DFT results

amorphous indium gallium zinc oxide with an atomic ratio of In:Ga:Zn = 5:1:3, In atom (with a share of the trapped electrons; neighbours O at 2.09, 2.09, 2.29 and 2.30 Å; nearest metal In at 2.84 Å; 2.01 Å from the defect) at an O vacancy holding one H (charge -1; as H on metal; the missing O was bonded to 2 In and 2 Zn; nearest metals In at 1.6 Å, In at 2.0 Å, Zn at 2.1 Å, Zn at 3.2 Å and Zn at 3.5 Å) by DFT-r2SCAN (remark: such values missed their lab check, which had only other elements; a learned potential made the glass; metals trap two of the electrons, and in HSE06 such forms are almost never as stable as charge +1) -> quadrupole coupling constant C_Q of ¹¹⁵In -312 MHz, quadrupolar asymmetry parameter η_Q 0.48